Simulation summary

crystal & symmetry & theory & result \\
\hline
Cu7Pt4 & P1 & r2SCAN & average net Bader charge per Pt atom -0.45 e; average net Bader charge per Cu atom 0.26 e \\
Fe9Mo2Zr & R-3m & r2SCAN & average net Bader charge per Zr atom 1.64 e; average net Bader charge per Mo atom 0.29 e; average net Bader charge per Fe atom -0.25 e \\
SnLa2Sb & Cmcm & r2SCAN+rVV10 & average net Bader charge per La atom 1.46 e; average net Bader charge per Sn atom -1.25 e; average net Bader charge per Sb atom -1.66 e \\
PdIr2Zr3 & Cmmm & r2SCAN & average net Bader charge per Zr atom 1.64 e; average net Bader charge per Ir atom -1.82 e; average net Bader charge per Pd atom -1.29 e \\
Co3Ta4 & P6/mmm & r2SCAN & average net Bader charge per Ta atom 0.53 e; average net Bader charge per Co atom -0.71 e \\
AuY6Br10 & P-1 & r2SCAN+rVV10 & average net Bader charge per Y atom 1.82 e; average net Bader charge per Au atom -3.05 e; average net Bader charge per Br atom -0.79 e \\
Bi4Mg5Ba & P-3m1 & r2SCAN+rVV10 & average net Bader charge per Ba atom 1.29 e; average net Bader charge per Mg atom 1.52 e; average net Bader charge per Bi atom -2.23 e \\
IrTlLi6O6 & R-3m & r2SCAN & average net Bader charge per Li atom 0.88 e; average net Bader charge per Tl atom 0.63 e; average net Bader charge per Ir atom 1.99 e; average net Bader charge per O atom -1.32 e \\
Ga2Mn21C6 & C2 & r2SCAN & average net Bader charge per Mn atom 0.48 e; average net Bader charge per Ga atom -0.23 e; average net Bader charge per C atom -1.59 e \\
Zn4TaTi & Pmmm & r2SCAN & average net Bader charge per Ti atom 1.20 e; average net Bader charge per Ta atom 0.83 e; average net Bader charge per Zn atom -0.51 e \\
K3CaCe2S6 & C2/m & r2SCAN+rVV10 & average net Bader charge per K atom 0.81 e; average net Bader charge per Ca atom 1.53 e; average net Bader charge per Ce atom 1.96 e; average net Bader charge per S atom -1.31 e \\
RhKIO6 & P312 & r2SCAN & average net Bader charge per K atom 0.91 e; average net Bader charge per Rh atom 1.67 e; average net Bader charge per I atom 3.47 e; average net Bader charge per O atom -1.01 e \\
CuCa4 & Pm-3m & r2SCAN & average net Bader charge per Ca atom 0.81 e; average net Bader charge per Cu atom -3.25 e \\
Co2ScB4 & Immm & r2SCAN & average net Bader charge per Sc atom 1.57 e; average net Bader charge per Co atom 0.27 e; average net Bader charge per B atom -0.53 e \\
Fe2TmO4 & C2/m & r2SCAN+U & average net Bader charge per Tm atom 2.21 e; average net Bader charge per Fe atom 1.66 e; average net Bader charge per O atom -1.38 e \\
AgScCr2O7 & C2 & r2SCAN+U & average net Bader charge per Ag atom 0.80 e; average net Bader charge per Sc atom 2.16 e; average net Bader charge per Cr atom 2.13 e; average net Bader charge per O atom -1.03 e \\